First-principles data

Cs2SnClBr5 [I4mm] | HSE06 | ΔEf: -1.45 eV/atom
magnesium metatitanate (MgTiO3) [P4mm] | SevenNet-0 (machine-learned potential) | ΔEf: -2.77 eV/atom; vs measured: MgTiO3 (trigonal, R-3): formation enthalpy = -1572.6 kJ/mol (298 K)
ZrTiSe2Te2 [P-3m1] | OFR2 (remark: doubtful: it includes the strain energy of another functional's geometry) | ΔEf: -1.10 eV/atom
Cu2MgGeS2Te2 [C2] | PBEsol | ΔEf: -0.41 eV/atom
MgCd2Hg2Se5 [I-4m2] | SCAN (remark: doubtful: it includes the strain energy of another functional's geometry) | ΔEf: -0.64 eV/atom
LaPd4Al3 [C2/m] | PET-OMat-S (machine-learned potential) | ΔEf: -0.87 eV/atom
Sn3Si3P8 [Pm] | LAK (remark: doubtful: it includes the strain energy of another functional's geometry) | ΔEf: 0.13 eV/atom
Hg3Zn4Te7 [R3m], R3m order with 14% unlike pairs | PET-OMat-S (machine-learned potential) | ΔEf: -0.32 eV/atom
VCu2 [Immm] | HSE06 | ΔEf: 0.20 eV/atom
InBiSb2S3Te3 [Cm], Cm order with 100% unlike pairs | vdW-DF3-opt1 (remark: doubtful: it includes the strain energy of another functional's geometry) | ΔEf: -0.28 eV/atom
Mg2GdCu [I4/mmm] | r2SCAN | ΔEf: 0.08 eV/atom
YC [Fm-3m] | optB88-vdW | ΔEf: -0.21 eV/atom
Ti3VMo4Pd4 [P-1] | SevenNet-l3i5 (machine-learned potential) | ΔEf: -0.39 eV/atom
AgAu3Ga4O8 [R-3m] | HSE06 | ΔEf: -1.23 eV/atom
silver aluminium selenide (AgAlSe2) [P3m1] | SCAN (remark: doubtful: it includes the strain energy of another functional's geometry) | ΔEf: -0.61 eV/atom
Ru4SiGe [Pmc2_1] | BEEF-vdW | ΔEf: -0.24 eV/atom
Hf3TiS5Se3 [P3m1] | r2SCAN (remark: doubtful: it includes the strain energy of another functional's geometry) | ΔEf: -1.66 eV/atom
Hg3ZnS2Se2 [P3m1] | PBEsol | ΔEf: -0.28 eV/atom
Sc5P4Se [Immm] | MS0 (remark: doubtful: it includes the strain energy of another functional's geometry) | ΔEf: -1.68 eV/atom
CoAl5 [P4/mmm] | PET-OMat-S (machine-learned potential) | ΔEf: -0.19 eV/atom
BaFe2Si [P6_3/mmc] | PBEsol | ΔEf: -0.14 eV/atom
PbMnC2O6 [R-3m] | PBEsol | ΔEf: -1.41 eV/atom
C2H8Cl2N4S2Zn [P-1] | r2SCAN+D3(BJ) | ΔEf: -0.48 eV/atom
Rb2PbSn2Se4 [C2/m] | HSE06 | ΔEf: -0.77 eV/atom
CdZn4O5 [I4/mmm] | r2SCAN | ΔEf: -1.44 eV/atom
MgTiS3 [C2/c] | HSE06 (remark: doubtful: it includes the strain energy of another functional's geometry) | ΔEf: -1.31 eV/atom
CeAu2Sn2 [I4/mmm] | PET-OMat-S (machine-learned potential) (remark: doubtful: it relaxed to a cell whose proportions differ from the given one's by over 8%) | ΔEf: -0.46 eV/atom
UB2C [R-3m] | LDA | ΔEf: -0.33 eV/atom
carbon dioxide (CO2) [P4_2/mnm] | SevenNet-l3i5+D3(BJ) (machine-learned potential) | ΔEf: -1.31 eV/atom
Te3Se4 [C2/m] | r2SCAN+D3(BJ) | ΔEf: 0.09 eV/atom
TiPd2O6 [P-31m] | RPA@r2SCAN | ΔEf: -1.24 eV/atom
half-Heusler HfPtPb [F-43m] | PBEsol | ΔEf: -0.68 eV/atom